{"formula": "amorphous InGaZnO4 surface at a coverage of 6.9 OH per nm²", "case": "surface Ga atom (bonded to 4 O, and to O of the adsorbate; 2.4 Å below the adsorbate-free surface's top heavy atom) beside intact adsorbed HCOOH, coverage = 0.86/nm2", "xc": "r2SCAN ΔSCF on r2SCAN+rVV10 geometries", "remark": "its lab check passed, but had no case like this; one small patch, and a learned potential made the glass; the surface is metastable, as it has a lower form", "Ga 2p3/2 binding energy shift relative to the substrate peak [eV]": 0.64, "Ga 2p3/2 BE shift from the substrate line (initial-state part only) [eV]": 0.40, "core-hole screening contribution to the Ga 2p3/2 BE shift relative to the substrate signal [eV]": 0.24}
{"formula": "clean GaAs(110) slab", "case": "surface Ga atom (bonded to 3 As, and to C of the adsorbate; 0.1 Å below the adsorbate-free surface's top heavy atom) beside reacted ZnEt2 (split into C2H5Zn (on As) and C2H5 (on Ga)), coverage = 0.74/nm2", "xc": "PBEsol ΔSCF on r2SCAN+rVV10 geometries", "remark": "its lab check passed, but had no case like this; other products may be lower", "Ga 2p3/2 binding energy shift relative to the substrate peak [eV]": -0.32}